{"formula": "KPd2H", "sg": "Fd-3m", "xc": "MACE-MPA-0 (machine-learned potential)", "remark": "without LO-TO splitting", "top zone-centre optical mode [cm^-1]": 1111}
{"formula": "Mg3HgO4", "sg": "Imm2", "xc": "r2SCAN", "average volume per atom [A^3/atom]": 13}
{"formula": "BSF", "sg": "P3m1", "xc": "HSE06+D3(BJ)", "calculated min. direct gap [eV]": 6.019}
{"formula": "TaNb3As4", "sg": "C2", "xc": "r2SCAN", "bulk modulus K [GPa]": 176}